First-principles data

We ran vdW-DF2 on HCl adsorbed on the clean W(110) surface (molecular adsorption, coverage 0.88 nm⁻²) (remark: the same calculation in r2SCAN+rVV10 missed its lab check; at best metastable, as a reacted form is lower in r2SCAN+rVV10) and found that its ΔE_ads (negative means binding) is -0.17 eV. When the second intermediate in the aqueous cleavage of the Si-N bond of Si(NH2)3-N(SiH3)2 (a cluster model of silicon nitride) by water (helped by H2PO4⁻) (3 further explicit waters, etchant at 1 mol/L, associative path; at this point: adduct) is calculated with ωB97M-V/SMD//B3LYP-D4, the Wiberg bond order between the central Si and the leaving N is 0.65, the IAO partial charge of the central Si is 1.71 e, the intrinsic atomic orbital (IAO) charge of the departing nitrogen is -1.33 e and the new-bond Si–O Wiberg index is 0.58. When an O atom (bonded to 3 In and 1 Ga at 1.82 to 2.41 Å) in amorphous In-Ga mixed oxide with a molar In-to-Ga ratio of 3:1 (pristine, quenched model 3) is calculated with HSE06 on r2SCAN geometries (remark: such values missed their lab check; a learned potential made the glass), the electric quadrupole coupling constant C_Q of the O-17 nucleus is -2.93 MHz. We ran r2SCAN on a tungsten substitutional on gallium (WGa) in monoclinic gallium(III) oxide (Ga site in a shell of 6 O, mean radius 2.00 Å, charge states +1 and 0 with net moments of 2 μB and 3 μB respectively) (remark: one charge would lose its carrier to a band; from an extrapolated curve; such values missed their lab check) and found that its ΔE_rel at q = 0, initial geometry q = +1 is 0.74 eV and its Huang–Rhys factor for lattice relaxation after the charge-state change +1 → 0, evaluated in charge state 0 is 15. When the antiphase boundary on (110) in RhAl in Pm-3m (with a shift of 1/2[1-11], after sliding sideways from the ideal structure, under 2% tensile biaxial strain in the plane) is calculated with r2SCAN (remark: this method missed its lab check), the fault energy per unit area is 784 mJ/m². We ran r2SCAN+rVV10 on N-substituted t-phase Hf0.5Zr0.5O2 (space group P42/nmc), 3.12% of anion sites N, 1.56% of O sites vacant for charge compensation (fully relaxed, single Hf16Zr16O61N2 SQS) (remark: this method missed its lab check) and found that its ⟨ε^S⟩, static relative permittivity is 49.1, its smallest principal static relative permittivity, strain-clamped is 19.6, its second-largest principal static permittivity at constant strain is 58.7 and its largest principal static ε_r at constant strain is 69.2. When the gas-phase dissociation Ge(OH)(OtBu)⁻ → Ge(OH) + OtBu⁻ is calculated with ωB97M-V//ωB97X-D3(BJ) (remark: not checked against measurements), the dissociation energy D_0 is 2.36 eV. When hydroxylated monoclinic HfO2(-111), with 2.3 terminal OH and 2.3 bridging OH per nm², after replacing 1.5 OH per nm² by F (1.31 nm² cell) is calculated with r2SCAN+rVV10, the ΔE_vac vs. the unmodified surface (referenced to the potential deep in the slab) is 0.17 eV. We ran r2SCAN on antipolar o-ZrO2 (Pbca) with 12.5% of cation sites occupied by Lu and 12.5% by Ta (fully relaxed, single Zr24Lu4Ta4O64 SQS) (remark: not checked against measurements) and found that its E − E_Pca2_1 is -10.0 meV per formula unit. We ran PBE0-D3(BJ) on r2SCAN+rVV10 geometries on one NO molecule in amorphous SiOCN with 11% H (modelled as Si40O40N18C10H14) (at one cell's bottleneck, in a ring of 8 Si, 1 C, 2 N and 5 O atoms, centred 2.2 Å from the nearest atom of the undisturbed glass, closest contact O to H 2.24 Å) (remark: not checked against measurements; the glass is a bond-switching model; the search can miss sites where the gas takes an electron or reacts; the top is approximate, as no saddle converged) and found that its activation energy for permeation, from the gas phase to the top of the easiest path through the glass is 0.13 eV and its overall diffusion barrier along the optimal minimum-energy path (MEP) through the glass, referenced to the lowest-energy site is 0.42 eV. We ran ωB97M-V//ωB97X-D3(BJ) on the gas-phase dissociation NiCl2(OMe2)⁻ (in loosely held pieces) → NiCl(OMe2) + Cl⁻ (remark: not checked against measurements) and found that its dissociation energy D_0 is 2.06 eV. When F_i at the Σ5 (210)[001] STGB in NiAl (CsCl type) (solute coverage of 1.36 nm⁻²) is calculated with r2SCAN (remark: not checked against measurements), the segregation energy from the same sort of site in bulk NiAl (negative if bound) at the most stable site is -2.04 eV. We ran HSE06 on r2SCAN geometries on an O atom (bonded to 2 In, 1 Ga and 1 Zn; to 2 Ga and 1 Zn without the defect; 3.14 Å from the defect) at an O vacancy (charge +2; the missing O was bonded to 2 In and 2 Ga; nearest metals In at 2.2 Å, Ga at 2.2 Å, Ga at 2.3 Å, In at 2.4 Å and In at 3.0 Å) in amorphous In-Ga-Zn oxide (In:Ga:Zn = 3:2:1) (remark: such values missed their lab check; a learned potential made the glass; includes a lasting rearrangement of the glass; the sign means little, as η is near 1) and found that its electric quadrupole coupling constant C_Q of the O-17 nucleus is -2.80 MHz. We ran r2SCAN+rVV10 on a vacancy on an inner site of N in free-standing monolayer WSi2N4 (remark: not checked against measurements) and found that its formation enthalpy of the neutral defect with respect to N2(g) is 4.85 eV. We ran r2SCAN ΔSCF on r2SCAN+rVV10 geometries on a C atom (bonded to 3 H and C; one of 4 alike) of gaseous tetrakis(ethylmethylamido)tin (Sn(NEtMe)4) (in the isolated-molecule limit) and found that its C 1s ionization potential (IP, relative to vacuum, aligned to one experimental line) is 290.05 eV, its C 1s XPS peak shift in binding energy, referenced to C with 4 bonded H neighbours in CH4 vapour is -0.79 eV, its C 1s BE shift, initial-state part (reference: C bonded to 4 H in gas-phase CH4) is 0.07 eV and its screening contribution to the C 1s binding energy shift with respect to C bound to 4 H atoms in gaseous CH4 is -0.86 eV. When solid Ru(tfac)2(CO)2 (molecular solid with P-1 symmetry, 2-formula-unit primitive cell, idealized ordered version of a disordered crystal) is calculated with rev-vdW-DF2, the density ρ is 1.958 g/cm3 and the wavenumber of the lowest-lying optical phonon at the Brillouin zone center is 16 1/cm. When the initial uptake of tricarbonyl(1,3-cyclohexadiene)ruthenium after the inhibitor pyridine (100 Pa; a full layer wherever it stays) on pristine TiN(100) against an amorphous SiO2 surface carrying 4.1 OH groups per nm² (precursor gas at 10 Pa) is calculated with transition-state theory on rev-vdW-DF2//r2SCAN+rVV10 (no better than guessing on published processes) (remark: this method missed its lab check on sticking probabilities; first steps on ideal surfaces, not a film's selectivity; one patch of a glass that a learned potential made; the limits are for a further step that takes 1 s or no time; the slab has a lower form; this approach missed its lab check on selectivity; uptake on SiO2 may be too low; uptake on TiN(100) is rough), the lower limit of lg(r_TiN(100)/r_SiO2) at 150 °C is -28.1, the lower limit of lg(r_TiN(100)/r_SiO2) at 250 °C is -25.3, the lower limit of lg(r_TiN(100)/r_SiO2) at 350 °C is -23.4, the upper bound on log10(r_TiN(100)/r_SiO2) at 150 °C is -15.0, the upper bound on log10(r_TiN(100)/r_SiO2) at 250 °C is -10.5 and the upper bound on log10(r_TiN(100)/r_SiO2) at 350 °C is -9.2. We ran LAK on r2SCAN geometries on a Zn atom (bonded to 5 O; 3.77 Å from the defect) at interstitial H (charge +1; as a hydroxyl; nearest metals In at 2.6 Å, In at 2.7 Å, Ga at 3.0 Å, Ga at 3.0 Å and Zn at 3.4 Å) in amorphous InGaZnO4 (a-InGaZnO4) (remark: such values missed their lab check; a learned potential made the glass; the sign means little, as η is near 1) and found that its C_Q(⁶⁷Zn) is 28.8 MHz. We ran RPBE on rescaled r2SCAN geometries on the C-C pair (interstitial C) in CuAl2 in I4/mcm (θ phase structure, 96-site supercell) (remark: not checked against measurements; only an order of magnitude, with no vibrational entropy) and found that its common logarithm of the equilibrium pair formation constant at 100 °C (pairs over the product of unbound solutes, each normalised per host atom, at infinite dilution) is 6.2 and its common logarithm of the equilibrium pair formation constant at 400 °C (pairs over the product of unbound solutes, each normalised per host atom, at infinite dilution) is 3.8. When the gas-phase reaction SiCl(CH3)3 + SiH3NHSiH3 → Si(CH3)3(N(SiH3)2) + HCl (second reactant: a molecular model of an imide bridge; surface modeled: silicon nitride) is calculated with transition-state theory with Eckart tunneling on PW6B95-D3(BJ)//ωB97X-D3(BJ) (remark: not checked against measurements), the log10 of the high-pressure-limit rate constant (cm³ molecule⁻¹ s⁻¹) at 100 °C is -33.1, the log10 of the high-pressure-limit rate constant (cm³ molecule⁻¹ s⁻¹) at 200 °C is -29.4, the log10 of the high-pressure-limit rate constant (cm³ molecule⁻¹ s⁻¹) at 300 °C is -27.0 and the log10 of the high-pressure-limit rate constant (cm³ molecule⁻¹ s⁻¹) at 400 °C is -25.3. When an antiparallel bilayer of ZrSe2 sliding from AbC AcB to AbC BaC stacking (at +2% biaxial strain, sites lettered from the bottom, anions in capitals) is calculated with LDA (remark: not checked against measurements), the shear domain-wall energy per unit length in the FK model is 0.594 eV/nm, the γ_DW (tensile, Frenkel-Kontorova) is 0.912 eV/nm and the tensile soliton width (Frenkel-Kontorova model) is 6.81 nm. We ran PBEsol on the rutile phase of TiO2 ((101) film strained 25% of the way to the lattice of SnO2, space group P1, the ideal rutile cell's axes, single domain at 0 K and fixed strain) (remark: the same calculation in r2SCAN+rVV10 missed its lab check; its symmetry isn't settled; undoped rutile TiO2 comes out much too soft) and found that its mean zero-frequency dielectric permittivity ε(0) is 349, its static k value in the film thickness direction is 413, its static ε_r (E ∥ a) is 207, its static permittivity ε_b is 193 and its static k value in the c direction is 650. When the transition state in the aqueous cleavage of the Ge-Ge bond of GeH2(GeH3)-GeH3 (a cluster model of germanium) by two HF (3 further explicit waters, etchant at 1 mol/L, its parts already together, direct path with no adduct; at this point: Ge-F forms, Ge-Ge breaks and 5 H transfers) is calculated with B3LYP-D4/C-PCM, the length of the Ge–Ge bond to the leaving group is 3.442 Å, the magnitude of the imaginary vibrational frequency is 395 1/cm, the internuclear distance of the nascent Ge–F bond is 1.867 Å and the bond angle between the attacking and departing groups is 167 deg. When an ordered monolayer of the carboxylic acid C7H5F9O2 (R-COOH → RCOO* + ½ H2, R = 1H,1H,2H,2H-perfluorohexyl) on (111) face of bare copper (1-molecule cell, 2.6 molecules/nm²) is calculated with BEEF-vdW on rev-vdW-DF2 geometries (remark: not checked against measurements), the per-molecule reaction energy ΔE_r (from the uncoated surface and gaseous reactant, ΔE_r < 0 favorable) is -0.73 eV and the bare-substrate work function is 4.99 eV.